DFT results

compound & system & method & remark & 2D stress along the armchair axis (positive if tensile) [N/m] & 2D stress along the zigzag axis (positive if tensile) [N/m] \\
\hline
an SnS-type monolayer of SnSe & at +2% biaxial strain, relaxed from a polar start & LDA & not checked against measurements & 1.13 & 1.45 \\
SnS-structured monolayer GeS & at -2% strain along the zigzag axis with the other axis held, relaxed from a polar start & PBEsol & not checked against measurements & -0.61 & -1.17 \\
monolayer SnS in the SnS-type structure & at -2% strain along the armchair axis with the other axis held, relaxed from a polar start & r2SCAN+rVV10 & not checked against measurements & -0.31 & -0.33 \\
an SnS-type monolayer of SnTe & at -2% strain along the armchair axis with the other axis held, relaxed from a polar start & r2SCAN & not checked against measurements & -0.40 & -0.34 \\